Compound; Case; Functional; Remark; ¹⁷O C_Q [MHz]
amorphous In2O3 (a-In2O3); "O atom (bonded to 3 In; to 4 In without the defect; 3.60 Å from the defect) at interstitial H (charge -1; as H on metal; nearest metals In at 1.8 Å, In at 2.2 Å, In at 2.8 Å, In at 3.4 Å and In at 3.5 Å)"; LAK on r2SCAN geometries; "such values missed their lab check; a learned potential made the glass; usually not the lowest form at this charge; the sign means little, as η is near 1"; 3.23